DFT results

Calculations on one impact of a neutral 25 eV H atom on bare silicon (100) with p(2×2) dimer buckling (incidence ⊥ surface, top-layer Si 1.79 Å off the incident axis, another Si 0.84 Å off it at depth 1.4 Å, slab T = 0 K, depth from the top host atom (+ below, − above)) with r2SCAN molecular dynamics (remark: the pseudopotentials make the closest collision's repulsion too low; one trajectory, not a mean) yield a kinetic energy of the projectile (at 0.1 fs) of 25.13 eV, a kinetic energy of the projectile (at 1 fs) of 25.34 eV, a kinetic energy of the projectile (at 1.9 fs) of 25.72 eV, a kinetic energy of the projectile (at 2.8 fs) of 26.12 eV, a kinetic energy of the projectile (at 3.7 fs) of 26.15 eV and a kinetic energy of the projectile (at 4.6 fs) of 24.00 eV.